Simulation summary

Calculations on K substituting for Ba in Ba3SrAs [R-3m] (1 in 21) with HSE06 hybrid DFT (remark: doubtful: it includes the strain energy of another functional's geometry) yield a substitution energy of 0.82 eV. Calculations on Pb at the Mo position in tetragonal Mo2 Ta1 [I4/mmm] (site fraction 1/18) with DFT (PBEsol) (remark: doubtful) yield a substitution energy of 3.03 eV.